{"formula": "Cd3S6Te2Zn5", "sg": "No. 156", "xc": "PET-OMAD-S (machine-learned potential)", "bulk modulus B [GPa]": 60}
{"formula": "Co8Fe4Si3Sn", "sg": "No. 221", "xc": "r2SCAN-L", "density of states N(E) averaged over approximately E_F ± 0.4 eV [states/eV per atom]": 0.785, "spin polarisation in the vicinity of the Fermi level [%]": -54.40, "maximum spin magnetic moment on a single atom [μ_B]": 2.952}